DFT results

SrPtWO6 (space group P312, No. 149), T = 300 K / r²SCAN / lattice thermal conductivity (a): 5.8 W/(m K) / lattice thermal conductivity (b): 5.8 W/(m K) / lattice thermal conductivity (c): 2.8 W/(m K)
SrTcO3 (space group Pnma, No. 62), T = 300 K / r²SCAN / lattice thermal conductivity: 5.0 W/(m K) / isotopically pure lattice thermal conductivity: 5.0 W/(m K) / lattice thermal conductivity in 100 nm grains: 3.9 W/(m K) / lattice thermal diffusivity: 1.8 mm²/s / isochoric heat capacity: 2.68 MJ/(m³ K) / heat capacity weighted anharmonic linewidth percent of frequency: 2.3
Ca2CrTaO6 (space group P21/c, No. 14), T = 300 K / r2SCAN+U / lattice thermal conductivity (a): 6.9 W/(m K) / lattice thermal conductivity (b): 6.4 W/(m K) / lattice thermal conductivity (c): 7.0 W/(m K)
NaPdPS4 (space group I4/mcm, No. 140), T = 300 K / r²SCAN / lattice thermal conductivity: 1.8 W/(m K) / isotopically pure lattice thermal conductivity: 1.9 W/(m K) / lattice thermal conductivity in 100 nm grains: 1.5 W/(m K) / lattice thermal diffusivity: 1.2 mm²/s / isochoric heat capacity: 1.51 MJ/(m³ K) / heat capacity weighted anharmonic linewidth percent of frequency: 6.0
SrCuSb (space group P63/mmc, No. 194), T = 300 K / r2SCAN+rVV10 / lattice thermal conductivity (a): 6.0 W/(m K) / lattice thermal conductivity (b): 6.0 W/(m K) / lattice thermal conductivity (c): 3.4 W/(m K)
Ho3GaO6 (space group Cmc21), at 300 K / r²SCAN / lattice thermal conductivity: 6.0 W/(m K) / isotopically pure lattice thermal conductivity: 6.0 W/(m K) / lattice thermal conductivity in 100 nm grains: 3.6 W/(m K) / lattice thermal diffusivity: 2.4 mm²/s / isochoric heat capacity: 2.53 MJ/(m³ K) / heat capacity weighted anharmonic linewidth percent of frequency: 1.8
Si(SO4)2 (space group C2/m, No. 12), T = 600 K / r2SCAN+rVV10 / lattice thermal conductivity: 2.9 W/(m K) / isotopically pure lattice thermal conductivity: 2.9 W/(m K) / lattice thermal conductivity in 100 nm grains: 2.8 W/(m K) / lattice thermal diffusivity: 1.0 mm²/s / isochoric heat capacity: 2.92 MJ/(m³ K) / heat capacity weighted anharmonic linewidth percent of frequency: 5.9
CoMnAlO4 (space group P4122), at 300 K / r2SCAN+U / lattice thermal conductivity: 16 W/(m K) / isotopically pure lattice thermal conductivity: 16 W/(m K) / lattice thermal conductivity in 100 nm grains: 8.3 W/(m K) / lattice thermal diffusivity: 5.3 mm²/s / isochoric heat capacity: 2.98 MJ/(m³ K) / heat capacity weighted anharmonic linewidth percent of frequency: 1.4